* Ca-Ag-Ga compound CaAg3Ga (I4mm): GGA-PBEsol density of electronic states g(E) within roughly 0.2 eV on either side of the Fermi level 0.427 states/eV per atom, Drude ħω_p (rms average over x, y and z) 5.714 eV, ħω_p,ab 5.567 eV, intraband plasma frequency ω_p (E ∥ c) 5.998 eV, mean ρ_0 × λ over crystal directions 12.33 10⁻¹⁶ Ω m², resistivity–mean free path product in the basal plane 12.64 10⁻¹⁶ Ω m²
* lithium yttrium iodide LiYI4 (C2/m): r2SCAN+D3(BJ) formation energy per atom -1.80 eV atom⁻¹
* Ti-Ag-Zn compound Ti4AgZn (P4/mmm): r2SCAN+D3(BJ) density of electronic states g(E) within roughly 0.4 eV on either side of the Fermi level 0.702 states/eV per atom
* Nb-Co-Cu compound Nb3Co2Cu (P-3m1), +2% [11-20] uniaxial strain, lateral dimensions fixed: HSE density of electronic states g(E) within roughly 0.2 eV on either side of the Fermi level 0.611 states/eV per atom, strain energy 5.648 meV per atom, uniaxial stress (tension positive) 6.021 GPa